Computed values

Within rev-vdW-DF2, N2H4 adsorbed on Ru(0001) precovered with 1.3 hfac per nm² (1.59 nm² cell, hfac: hexafluoroacetylacetonate) is found to have a shortest N-Ru distance (adsorbate N, surface Ru) of 2.16 Å, a largest N-H bond length inside the adsorbate of 1.04 Å and a N–N bond length in the adsorbate of 1.47 Å.